VASP (PBEsol with hybrid band edges) gives Si, doped with 10^20.12 cm⁻³ Ga and 10^20 cm⁻³ Sn, grown at 750 °C a log₁₀ of the hole density in cm⁻³ of 20.11, a log10 of the solid solubility limit in atoms/cm³ of 19.07 and a thermodynamic supersaturation of 0.443 eV.

VASP (PBEsol with hybrid band edges) gives silicon (dopant: gallium, concentration: 10^19.8 atoms/cm³, growth temperature: 650 °C) a log₁₀ of the hole density in cm⁻³ of 19.80 and a thermodynamic supersaturation of 0.403 eV.

VASP (PBEsol with hybrid band edges) predicts that 10^18.3 cm⁻³ Mg-doped GaAs from growth at 800 °C and anion share 0.94 has a log₁₀ of the hole density in cm⁻³ of 18.27, an acceptor ionisation energy of 0.0203 eV, a log₁₀ of the concentration of compensating charges in cm⁻³ of 17.1, a log10 of the solid solubility limit in atoms/cm³ of 18.87 and a thermodynamic supersaturation of -0.244 eV.

VASP (PBEsol) predicts that Si, doped with 10^19.8 cm⁻³ B and 10^18.4 cm⁻³ Sb, grown at 850 °C has a log₁₀ of the hole density in cm⁻³ of 19.78, a log₁₀ of the concentration of compensating charges in cm⁻³ of 18.01, a log10 of the solid solubility limit in atoms/cm³ of 19.60 and a thermodynamic supersaturation of 0.0577 eV.